DFT results

Calculations on Zn_As (site 1 of 2) in BaSrPd4As4 in C2/m, No. 12 (on 1 of 12 sublattice sites) with PBE yield a DOS within ~0.4 eV of E_F of 0.492 states/eV per atom. Calculations on Hf substituting for Ti in TiMoN2 in P-3m1 (1 in 9) with LDA yield a DOS within ~0.4 eV of E_F of 0.340 states/eV per atom. Calculations on a free-standing 2D crystal of HfSnS2Se2 with PBEsol (remark: doubtful) yield a DOS within ~0.4 eV of E_F of 0.157 states/eV per atom. Calculations on v_Ge (q = 0) (site 1 of 2) in Cr3Fe3Ge2 in P-6m2, No. 187 (24-atom simulation cell) with PBE yield a DOS within ~0.4 eV of E_F of 1.078 states/eV per atom, a spin polarization P close to the Fermi level of 3.44 %, a M_tot per cell of 17.76 μ_B and a maximum site-projected spin moment of 2.004 μ_B. With r2SCAN, we obtain for v_Si (q = 0) in Li2CdSiGe2 in R3m, No. 160 (24-atom simulation cell) a DOS within ~0.4 eV of E_F of 0.202 states/eV per atom. Calculations on Hf substituting for Nb in Ta2NbCN2 in P1 (1 in 6) with PBE yield a DOS within ~0.4 eV of E_F of 0.265 states/eV per atom. Calculations on As_Te (next to 3 Sn) in ZrSn3Te8 in R-3m, No. 166 (12.5% As substitution) with PBE yield a DOS within ~0.4 eV of E_F of 0.649 states/eV per atom. Calculations on Td-WTe2 with LDA yield a DOS within ~0.4 eV of E_F of 0.302 states/eV per atom.